Calculated properties

Rh(CH₂CHCHCH₂) adsorbate on Rh(211) / RPBE//rev-vdW-DF2 (remark: the same calculation in rev-vdW-DF2 missed its lab check) / formation energy (against Rh(s), CH4(g) and H2(g)): 3.73 eV
Cl interstitial in amorphous InGaZnO₄ (cooling rate 3 K/ps), mean over sites, Fermi level at the conduction band minimum, against ½Cl2 / DD-PBE0 (remark: a learned potential made the glass; not checked against measurements) / formation energy (charge -1): -0.96 eV